transition-state theory on rev-vdW-DF2//r2SCAN+rVV10 run on clean (111) surface of copper, bis(cyclopentadienyl)ruthenium adsorbed on a full inhibitor layer of aniline (bound by aniline → C6H6N* + ½ H2; 5.4 per nm²), supercell area of 1.48 nm² (remark: not checked against measurements; with estimated vibrations) finished: log10[k_des,mol (s⁻¹)] at 150 °C = 12.9
transition-state theory on rev-vdW-DF2//r2SCAN+rVV10 run on bare TiN(100), (1-ethyl-1,4-cyclohexadiene)(ethylbenzene)ruthenium adsorbed on a full inhibitor layer of 3-hexyne (bound by hexyne → C6H9* + ½ H2; 2.8 per nm²), 1.78 nm² cell (remark: not checked against measurements; with estimated vibrations) finished: log10[k_des,mol (s⁻¹)] at 150 °C = 11.8
transition-state theory on rev-vdW-DF2//r2SCAN+rVV10 run on a-SiO2 with an OH site density of 4.1 sites/nm², (cyclopentadienyl)tris(dimethylamido)hafnium adsorbed on a full inhibitor layer of bis(dimethylamino)dimethylsilane (bound by SiMe2(NMe2)2 + H* → SiC4H12N* + C2H7N; 2.1 per nm²), supercell area of 1.45 nm² (remark: not checked against measurements; one patch of a glass that a learned potential made; the slab has a lower form; with estimated vibrations) finished: log10[k_des,mol (s⁻¹)] at 150 °C = 11.7
transition-state theory on r2SCAN+rVV10 run on clean (110) surface of molybdenum, dicarbonyl(methylcyclopentadienyl)(nitrosyl)molybdenum adsorbed on a full inhibitor layer of (dimethylamino)trimethylsilane (bound by SiMe3(NMe2) → SiC5H14N* + ½ H2; 2.0 per nm²), supercell area of 1.54 nm² (remark: not checked against measurements; it binds more strongly between the inhibitors; with estimated vibrations) finished: log10[k_des,mol (s⁻¹)] at 150 °C = 12.9
transition-state theory on HSE06-D3(BJ)//r2SCAN+rVV10 run on a-Al2O3 with an OH site density of 7.2 sites/nm², full inhibitor layer of 1,3-diisopropylimidazol-2-ylidene (bound by IiPr → IiPr*), 0.9 molecules per nm² in a 1.11 nm² surface cell (remark: r2SCAN+rVV10 missed its lab check on layers' densities and losses; one more molecule would fit; one patch of a glass that a learned potential made; the slab has a lower form) finished: log10[k_des,mol (s⁻¹)] at 150 °C = -3.7, log10[k_des,mol (s⁻¹)] at 250 °C = 0.7, log10[k_des,mol (s⁻¹)] at 350 °C = 3.6, log10[k_des,mol (s⁻¹)] at 450 °C = 5.7
transition-state theory on optB88-vdW//r2SCAN+rVV10 run on clean (0001) surface of ruthenium, tricarbonyl(trimethylenemethane)ruthenium adsorbed on a full inhibitor layer of butylphosphonic acid (bound by BuPO3H2 → PC4H10O3* + ½ H2; 5.7 per nm²), supercell area of 1.57 nm² (remark: not checked against measurements; the reference layer relaxed to a lower form; with estimated vibrations) finished: log10[k_des,mol (s⁻¹)] at 150 °C = 11.3, log10[k_des,mol (s⁻¹)] at 250 °C = 12.5
transition-state theory on optB88-vdW//r2SCAN+rVV10 run on clean (110) surface of tungsten, HfCl4 adsorbed on a full inhibitor layer of methanethiol (bound by MeSH → CH3S* + ½ H2; 8.1 per nm²), supercell area of 1.48 nm² (remark: not checked against measurements; with estimated vibrations) finished: log10[k_des,mol (s⁻¹)] at 150 °C = 11.1, log10[k_des,mol (s⁻¹)] at 250 °C = 12.2, log10[k_des,mol (s⁻¹)] at 350 °C = 12.8
transition-state theory on HSE06-D3(BJ)//r2SCAN+rVV10 run on a-HfO2 with an OH site density of 6.7 sites/nm², tetrakis(ethylmethylamido)hafnium adsorbed on a full inhibitor layer of acetylacetone (enol) (bound by Hacac + OH* → C5H7O2* + H2O; 3.3 per nm²), supercell area of 1.19 nm² (remark: not checked against measurements; crowded by its periodic images; one patch of a glass that a learned potential made; with estimated vibrations) finished: log10[k_des,mol (s⁻¹)] at 150 °C = 11.9
transition-state theory on optB88-vdW//r2SCAN+rVV10 run on amorphous Si3N4 with 4.3×10¹⁴ cm⁻² NH2 and 4.3×10¹⁴ cm⁻² NH, tetrakis(dimethylamido)hafnium adsorbed on a full inhibitor layer of methanesulfonic acid (bound by MeSO3H + NH2* → CH3SO3* + NH3; 3.4 per nm²), supercell area of 1.16 nm² (remark: not checked against measurements; one patch of a glass that a learned potential made; the slab has a lower form; with estimated vibrations) finished: log10[k_des,mol (s⁻¹)] at 150 °C = 12.1
transition-state theory on rev-vdW-DF2//r2SCAN+rVV10 run on dimerized Si(100)-(2×1) surface saturated with one H atom per dimer atom, SiH4 adsorbed, supercell area of 1.18 nm² (remark: not checked against measurements) finished: log10[k_des,mol (s⁻¹)] at 150 °C = 12.7, log10[k_des,mol (s⁻¹)] at 250 °C = 13.0, log10[k_des,mol (s⁻¹)] at 350 °C = 13.1, log10[k_des,mol (s⁻¹)] at 450 °C = 13.2